With MACE-MPA-0 (machine-learned potential), we obtain for HgNiYSi2 (space group I-4m2) an elastic stiffness constant C44 of 37.50 GPa, a Poisson's ratio (Voigt–Reuss–Hill average) of 0.326, a vL (polycrystal) of 4.475 km/s, a polycrystalline transverse sound velocity of 2.275 km/s and a Debye temperature (elastic) of 291.5 K. With EAM (force field), we obtain for Ta3Cu (space group P4/mmm) an elastic stiffness constant C44 of 77.31 GPa, a Poisson's ratio (Voigt–Reuss–Hill average) of 0.340, a vL (polycrystal) of 3.707 km/s, a polycrystalline transverse sound velocity of 1.825 km/s and a Debye temperature (elastic) of 239.7 K. Calculations on Ir2ZrHfAs2 (space group P-4m2) with PET-OMat-S (machine-learned potential) yield an elastic stiffness constant C44 of 69.46 GPa, a Poisson's ratio (Voigt–Reuss–Hill average) of 0.344, a vL (polycrystal) of 4.630 km/s, a polycrystalline transverse sound velocity of 2.256 km/s and a Debye temperature (elastic) of 281.0 K. With MACE-MPA-0 (machine-learned potential), we obtain for Al3AuSc2 (space group R-3m) an elastic stiffness constant C44 of 65.76 GPa, a Poisson's ratio (Voigt–Reuss–Hill average) of 0.248, a vL (polycrystal) of 5.906 km/s, a polycrystalline transverse sound velocity of 3.420 km/s and a Debye temperature (elastic) of 431.0 K. Calculations on Ga2In3Sb5 (space group R3m) with PET-OMat-S (machine-learned potential) yield an elastic stiffness constant C44 of 17.44 GPa, a Poisson's ratio (Voigt–Reuss–Hill average) of 0.279, a Vickers hardness (empirical model) of 2.962 GPa, a vL (polycrystal) of 3.463 km/s, a polycrystalline transverse sound velocity of 1.916 km/s and a Debye temperature (elastic) of 196.3 K. Calculations on Sr2Li2MgO2Se2 (space group I4/mmm) with MACE-MPA-0+D3(BJ) (machine-learned potential) yield an elastic stiffness constant C44 of 47.78 GPa, a Poisson's ratio (Voigt–Reuss–Hill average) of 0.187, a vL (polycrystal) of 5.523 km/s, a polycrystalline transverse sound velocity of 3.427 km/s and a Debye temperature (elastic) of 438.5 K. Calculations on Ba2SeH2 (space group I4/mmm) with MACE-MPA-0 (machine-learned potential) yield an elastic stiffness constant C44 of 15.30 GPa, a Poisson's ratio (Voigt–Reuss–Hill average) of 0.276, a vL (polycrystal) of 3.635 km/s, a polycrystalline transverse sound velocity of 2.021 km/s and a Debye temperature (elastic) of 229.1 K. Calculations on GaNiLa2 (space group P4/mmm) with MACE-MPA-0 (machine-learned potential) yield an elastic stiffness constant C44 of 12.58 GPa, a Poisson's ratio (Voigt–Reuss–Hill average) of 0.366, a vL (polycrystal) of 3.228 km/s, a polycrystalline transverse sound velocity of 1.484 km/s and a Debye temperature (elastic) of 171.0 K. Calculations on Mg2Y2LuIn (space group P-3m1) with MACE-MPA-0 (machine-learned potential) yield an elastic stiffness constant C44 of 24.21 GPa, a highest Gamma-point phonon wavenumber of the calculated cell of 214.7 cm^-1, a mixing energy relative to Mg2Y3In and Mg2Lu3In in the P-3m1 structure of -1.769 meV per atom, a Poisson's ratio (Voigt–Reuss–Hill average) of 0.270, a vL (polycrystal) of 4.027 km/s and a polycrystalline transverse sound velocity of 2.262 km/s. With SevenNet-l3i5 (machine-learned potential), we obtain for CoHfGe2Si2 (space group R3m) an elastic stiffness constant C44 of 59.69 GPa, a Poisson's ratio (Voigt–Reuss–Hill average) of 0.366, a vL (polycrystal) of 4.982 km/s, a polycrystalline transverse sound velocity of 2.290 km/s and a Debye temperature (elastic) of 301.3 K. Calculations on Mg2Hf3 (space group R-3m) with MACE-MPA-0 (machine-learned potential) yield an elastic stiffness constant C44 of 38.76 GPa, a Poisson's ratio (Voigt–Reuss–Hill average) of 0.322, a vL (polycrystal) of 3.692 km/s, a polycrystalline transverse sound velocity of 1.890 km/s and a Debye temperature (elastic) of 226.3 K. Calculations on BePbSSe (space group R3m) with PET-OMAD-S (machine-learned potential) yield an elastic stiffness constant C44 of 1.26 GPa and a Poisson's ratio (Voigt–Reuss–Hill average) of 0.297.